Simulation summary

Formula  Space group  System  Theory  Remark  Result
interstitial O near the Al2O3/Ga-terminated GaAs(001) interface  -  8.1 Å into the GaAs from interface 2, the lower cation-terminated (001) face of GaAs against Al2O3, bonded to 1 As + 1 Ga at charge 0, bonded to 4 Ga at charge -2  HSE  one site in one model; a metastable level; this method missed its lab check  vertical level above valence band of GaAs (charge -1 to -2) 0.43 eV; relaxation energy after the vertical transition (charge -1 to -2) 0.23 eV; mass-weighted displacement ΔQ between the charge states (-1/-2) 2.5 amu^½ Å
Ni at the Ir(111)‖3C-SiC(111) coincidence interface, SiC being Si-terminated  -  areal solute density 1/0.77 nm⁻², commensurate 4:3 surface cells, θ = 30°, ε(SiC) = 1.9%, 1.9%  RPBE  the same calculation in r2SCAN missed its lab check; an idealized interface, with no sites tried inside the SiC; the conductor would break within itself first  Rice-Wang change in the work of separation per solute atom (negative if embrittling) (solute on the Ir fracture surface) 0.13 eV
indium zinc oxide (amorphous, 1 In per 3 Zn)  -  O atom (bonded to 2 In and 2 Zn; 3.12 Å from the defect) at interstitial H (charge +1; as a hydroxyl; nearest metals Zn at 2.2 Å, Zn at 2.5 Å, In at 2.7 Å, In at 2.8 Å and Zn at 2.8 Å)  LAK on r²SCAN geometries  such values missed their lab check; a learned potential made the glass  quadrupole coupling C_Q of ¹⁷O 1.46 MHz
InAl7N8  Cm  Sc on Al's site, an ordered alloy, on the 2a site with 4 N neighbours at a mean 1.91 Å  DD-RSH-CAM  -  highest stable charge 1 e; lowest stable charge 0.00 e